Simulation summary

At the r2SCAN meta-GGA level, Ru2AgCu4 (R3m, No. 160) (+2.25% equibiaxial strain in (0001), other strain components zero) shows a nearest-neighbor distance averaged over all atoms of 2.593 Å, a distance from ruthenium to the closest atom in its first coordination shell of 2.627 Å and a maximum first-shell bond length around ruthenium of 2.920 Å.
According to r²SCAN+rVV10, Co3AgAl4 (P3m1, No. 156) (lattice fixed to that of Co3CuAl4) has a nearest-neighbor distance averaged over all atoms of 2.490 Å and an average distance from the Ag site to its 12 nearest neighbors of 2.697 Å.